{"compound": "Hf4CN", "space_group": "Cmmm", "system": "(100) facet, film thickness 7.6 Å", "method": "PBE", "surface energy per unit area [J m-2]": 2.38}
{"compound": "NbMoN2", "space_group": "Pmm2", "system": "W_Nb, site fraction 1/8", "method": "PW91", "DOS near E_F (about ±0.4 eV) [states/eV per atom]": 0.414}
{"compound": "MgZn4O5", "space_group": "I-4", "system": "(100) facet, film thickness 14.4 Å", "method": "rigid-ion Morse (force field)", "surface energy per unit area [J m-2]": 2.00}
{"compound": "Ga2NP", "space_group": "P3m1", "method": "PBE", "V/N [Å3/atom]": 16.1}
{"compound": "Ca3AsCl3", "space_group": "Pm-3m", "system": "Se_Cl, site fraction 1/12", "method": "SCAN", "remark": "doubtful: it includes the strain energy of another functional's geometry", "substitution energy [eV]": 2.56}
{"compound": "Zn2CdF2Br4", "space_group": "I4/mmm", "method": "PBEsol", "V/N [Å3/atom]": 24.4}
{"compound": "MoAs", "space_group": "P63/mmc", "system": "(11-20) facet, film thickness 5.0 Å", "method": "PBEsol", "DOS near E_F (about ±0.2 eV) [states/eV per atom]": 0.960}
{"compound": "Bi2Sb2SeTe2S3", "system": "ultrathin sheet", "method": "PBE0@PBE", "ionisation energy [eV]": 5.90}
{"compound": "CsRbPtCl6", "space_group": "F-43m", "method": "RPBE", "bulk elastic modulus [GPa]": 12}
{"compound": "ZrTiO4", "space_group": "I41/a", "method": "PBEsol", "frequency of the highest optical mode at Γ in the computed cell [cm-1]": 759.7}
{"compound": "GaAl2As3", "space_group": "P3m1", "system": "As_Ga⁰, 24-atom host supercell, chemical potentials taken from the elemental phases", "method": "PBEsol", "formation energy [eV]": 1.95}
{"compound": "CoB", "space_group": "Pnma", "method": "PBEsol", "remark": "doubtful", "DOS near E_F (about ±0.2 eV) [states/eV per atom]": 0.178}
{"compound": "RuIr2NiAl4", "space_group": "R-3m", "system": "(10-10) facet, film thickness 6.0 Å", "method": "r²SCAN", "vacuum work function [eV]": 4.63}
{"compound": "Hf2GeSiO8", "space_group": "I-4", "system": "Va_O⁰ (next to 1 Ge), 24-atom host supercell, chemical potentials taken from the elemental phases", "method": "PBEsol", "formation energy [eV]": 4.03}
{"compound": "TaZrN", "space_group": "P4/nmm", "system": "(100) surface, 7.7 Å film", "method": "PBE", "remark": "doubtful: it includes the strain energy of another functional's geometry", "surface energy per unit area [J m-2]": 2.26}
{"compound": "AlAs", "system": "(110) facet, film thickness 22.3 Å", "method": "PET-OMat-S (machine-learned potential)", "surface energy per unit area [J m-2]": 0.71}
{"compound": "SnGe", "space_group": "F-43m", "method": "MACE-MPA-0 (machine-learned potential)", "V/N [Å3/atom]": 28.5}
{"compound": "HfTi2N3", "space_group": "P-3m1", "system": "Ti_Hf⁰, periodic cell with 24 atoms", "method": "PBEsol", "DOS near E_F (about ±0.4 eV) [states/eV per atom]": 0.380}
{"compound": "half-Heusler YAuPb", "system": "(110) facet, film thickness 7.1 Å", "method": "PBEsol", "DOS near E_F (about ±0.2 eV) [states/eV per atom]": 0.949}
{"compound": "AgAl", "space_group": "R-3m", "system": "(11-20) facet, film thickness 8.8 Å", "method": "PBE+D3(BJ)", "vacuum work function [eV]": 4.42}
{"compound": "Zr3CN2", "space_group": "P-3m1", "system": "Ta_Zr (next to 6 N), 16.7% Ta doping", "method": "r²SCAN", "remark": "doubtful: differences from other cells or methods may come from unequal k-meshes, smearings or other settings", "DOS near E_F (about ±0.4 eV) [states/eV per atom]": 0.288}
{"compound": "SiO2", "space_group": "P6222", "method": "HSE06", "computed band gap [eV]": 7.43, "measured": "SiO2 (amorphous, fused silica): band gap = 8.7 eV"}
{"compound": "rock salt InN", "space_group": "Fm-3m", "method": "WC", "remark": "doubtful", "DOS near E_F (about ±0.4 eV) [states/eV per atom]": 0.034}
{"compound": "In5P2As3", "space_group": "R3m", "system": "(11-20) facet, film thickness 4.3 Å", "method": "PBE+D3(BJ)", "remark": "doubtful: it includes the strain energy of another functional's geometry", "surface energy per unit area [J m-2]": 0.61}
{"compound": "Cu2CdTiS4", "space_group": "I-42m", "method": "PBEsol", "lattice constant a [Å]": 5.437, "unit-cell edge length c [Å]": 10.55, "calculated density [g/cm3]": 4.424, "mean nearest-neighbour distance [Å]": 2.306, "closest atom–atom distance [Å]": 2.275}
{"compound": "Na2ZnBr4", "space_group": "Pnma", "system": "Va_Na⁰ (site 2 of 2), 28-atom host supercell, chemical potentials taken from the elemental phases", "method": "PBEsol", "formation energy [eV]": 4.37}
{"compound": "B2 HfCo", "space_group": "Pm-3m", "system": "(110) facet, film thickness 6.7 Å", "method": "PET-OMat-S (machine-learned potential)", "surface energy per unit area [J m-2]": 1.57}
{"compound": "SnSiO4", "space_group": "Cmmm", "system": "(010) facet, film thickness 13.0 Å", "method": "r²SCAN", "computed minimum direct energy gap [eV]": 2.327}
{"compound": "LiInAsCl", "space_group": "R3m", "system": "(11-20) facet, film thickness 8.4 Å", "method": "PBEsol", "mean nearest-neighbour distance [Å]": 2.456, "geometric slab thickness excluding atomic radii [Å]": 7.278, "closest atom–atom distance [Å]": 2.369}
{"compound": "ScAlO3", "space_group": "R3c", "system": "(11-20) facet, film thickness 5.1 Å", "method": "rigid-ion Morse (force field)", "surface energy per unit area [J m-2]": 2.04}
{"compound": "Cd5S2SeTe2", "space_group": "Cm", "system": "Va_Te⁰ (site 1 of 2), 30-atom host supercell, chemical potentials taken from the elemental phases", "method": "r²SCAN", "formation energy [eV]": 2.34}
{"compound": "AlCu2InO4", "space_group": "P-3m1", "system": "(11-20) facet, film thickness 4.7 Å", "method": "HSEsol", "electron affinity (EA) [eV]": 3.84}